Neutral Ga on the As site (Ga(As)) (next to 2 Al and 2 Ga) in Ga4Al3As7 [R3] (56-atom cell, from the pure elements) was studied in SevenNet-0 (machine-learned potential), where its formation energy equals 1.55 eV.
Neutral Al on the As site (Al(As)) (site 1 of 3) in Ga4Al2P3As3 [Pm] (24-atom cell, from the pure elements) was studied in SevenNet-0+D3(BJ) (machine-learned potential), where its formation energy equals 2.39 eV.
Within HSE06, neutral Ag on the Sn site (Ag(Sn)) (site 2 of 2) in AgSn2Sb3 [Cc] (36-atom cell, from the pure elements) (remark: doubtful: it includes the strain energy of another functional's geometry) is found to have a formation energy of 1.10 eV.
A neutral S self-interstitial (S(i)) in LaAuS2 [Pbcm] (32-atom cell, from the pure elements) was studied in MACE-MPA-0 (machine-learned potential), where its formation energy equals 1.24 eV.
Within PBEsol, neutral Al at an interstitial site (Al(i)) in orthorhombic dicadmium stannate (28-atom cell, from the pure elements) is found to have a formation energy of 0.63 eV.
A neutral Sc interstitial in BaScCuTe3 [Cmcm] (36-atom cell, from the pure elements) was studied in MACE-MPA-0+D3(BJ) (machine-learned potential), where its formation energy equals 1.39 eV.
Within r2SCAN+rVV10, a neutral Ba-site vacancy (V(Ba)) in Ba2LaCo2TaO8 [P4/mmm] (28-atom cell, from the pure elements) (remark: doubtful: it includes the strain energy of another functional's geometry) is found to have a formation energy of 6.25 eV.
A neutral Co-site vacancy (V(Co)) (site 3 of 4) in TaNb2MoCo8 [Cm] (36-atom cell, from the pure elements) was studied in SevenNet-l3i5 (machine-learned potential), where its formation energy equals 1.25 eV.